{"compound": "trigonal AsCsHNa", "space_group": "P3m1", "method": "r2SCAN meta-GGA", "theoretical energy gap [eV]": 1.3}
{"compound": "trigonal GeSSe5Sn2", "space_group": "P3m1", "method": "r2SCAN+D3(BJ)", "remark": "doubtful: the gap is so narrow that the bands may be inverted", "hole effective mass m_h* harmonically averaged over directions [m0]": 0.571}
{"compound": "trigonal S5SeSn3", "space_group": "P31m", "system": "(0001)-plane biaxial strain: +1.5%", "method": "r2SCAN+D3(BJ)", "length of lattice vector a [Å]": 6.480, "cell length c [Å]": 5.942, "theoretical density [g/cm^3]": 4.576, "mean nearest-neighbor separation [Å]": 2.592, "shortest Sn nearest-neighbour distance [Å]": 2.577, "longest center-to-vertex distance in the Sn coordination polyhedron [Å]": 2.697}
{"compound": "tetragonal Al6CoNi2PtRu2", "space_group": "I4mm", "method": "r2SCAN meta-GGA", "average volume per atom [Å³/atom]": 13}
{"compound": "orthorhombic As3BiTi2", "space_group": "Fmm2", "method": "HISS", "near-Fermi-level density of states (DOS, window half-width ≈ 0.4 eV) [states/eV per atom]": 0.165}
{"compound": "orthorhombic Mo2NiRu", "space_group": "Pmm2", "method": "revTPSS", "near-Fermi-level density of states (DOS, window half-width ≈ 0.2 eV) [states/eV per atom]": 1.010, "average Fermi velocity [10⁵ m/s]": 3.488, "ΔE relative to P4/mmm [meV per atom]": 54.42}
{"compound": "hexagonal AsMo", "space_group": "P63/mmc", "method": "DFT (PBEsol)", "average volume per atom [Å³/atom]": 16}
{"compound": "monoclinic GeHfO3", "space_group": "P21/m", "method": "DFT (PBEsol)", "static dielectric constant": 24}
{"compound": "hexagonal AlC2SbSc4", "space_group": "P-6m2", "method": "r2SCAN meta-GGA", "theoretical energy gap [eV]": 0.0}
{"compound": "cubic Cs2HgSe", "space_group": "Fm-3m", "method": "vdW-DF2", "Poisson's ratio (Hill)": 0.332, "longitudinal wave speed c_L in a polycrystal [km s⁻¹]": 2.282, "S-wave velocity of the polycrystalline material [km s⁻¹]": 1.145, "Debye characteristic temperature from elastic data [K]": 109.2}
{"compound": "monoclinic GaSbSeTe2", "space_group": "C2/m", "method": "rVV10", "average volume per atom [Å³/atom]": 32}
{"compound": "tetragonal In2Ni", "space_group": "P4/mmm", "method": "PET-OMat-S (machine-learned potential)", "formation enthalpy [eV atom⁻¹]": -0.1}
{"compound": "trigonal LiSScTe", "space_group": "P3m1", "method": "MS2", "average volume per atom [Å³/atom]": 24}
{"compound": "orthorhombic ordered Cd0.5Mg0.5S", "space_group": "Pmn21", "method": "r2SCAN+D3(BJ)-ATM", "theoretical E_g (direct) [eV]": 2.548}
{"compound": "tetragonal AlGa2Hf", "space_group": "I4/mmm", "method": "DFT (PBEsol)", "remark": "without LO-TO splitting", "ω_max(Γ) [1/cm]": 336}
{"compound": "rhombohedral Ge4PtS2Se3", "space_group": "R3m", "method": "PET-OMAD-S (machine-learned potential)", "remark": "without LO-TO splitting", "ω_max(Γ) [1/cm]": 228}
{"compound": "antiperovskite AlCGd3", "method": "HSEsol", "wavenumber of the lowest-lying optical phonon at the Brillouin zone centre (negative if imaginary) [1/cm]": 67.34}
{"compound": "orthorhombic AsO8Sc2Ta", "space_group": "Cmmm", "method": "SevenNet-l3i5 (machine-learned potential)", "wavenumber of the lowest-lying optical phonon at the Brillouin zone centre (negative if imaginary) [1/cm]": 75.82}
{"compound": "Mg4CuGa", "space_group": "I422", "system": "-1.5% biaxial strain in the (100) plane", "method": "r2SCAN meta-GGA", "average volume per atom [Å³/atom]": 19}
{"compound": "rhombohedral AgPPb", "space_group": "R3m", "method": "PET-OMat-S+D3(BJ) (machine-learned potential)", "average volume per atom [Å³/atom]": 29}
{"compound": "L12 Pt3Sn", "space_group": "Pm-3m", "system": "+0.5% biaxial strain in the (111) plane", "method": "DFT (PBEsol)", "wavenumber of the lowest-lying optical phonon at the Brillouin zone centre (negative if imaginary) [1/cm]": 87.53}
{"compound": "trigonal Al6AsP2Sb3", "space_group": "P3m1", "system": "(11-20)-plane biaxial strain: -3%", "method": "HSE06 hybrid DFT", "theoretical E_g (direct) [eV]": 0.564, "strain-induced change in total energy [meV per atom]": 20.11, "average in-plane normal stress (+ tensile, − compressive) [GPa]": -4.257}
{"compound": "tetragonal CaSbSr", "space_group": "I4/mmm", "system": "at 8 GPa", "method": "MACE-MPA-0+D3(BJ) (machine-learned potential)", "wavenumber of the lowest-lying optical phonon at the Brillouin zone centre (negative if imaginary) [1/cm]": 68.79}
{"compound": "cubic perovskite Cl3CsMg", "method": "r2SCAN+D3(BJ)-ATM", "maximum phonon frequency at Γ (simulation cell) [1/cm]": 279.0}